Computed values

r²SCAN run on SiO2 (silicon(IV) oxide) (space group I-42d, #122) finished: compression modulus = 201 GPa [lab value: SiO2 (amorphous): bulk modulus = 36 GPa]
r²SCAN run on BaSrLaSc2AlO8 (space group Pc) finished: compression modulus = 131 GPa
r²SCAN run on Ti2Co3CuGa2 (space group Pn-3m, #224) finished: compression modulus = 162 GPa
r²SCAN run on BaMn4F11 (space group P21, #4) finished: compression modulus = 64 GPa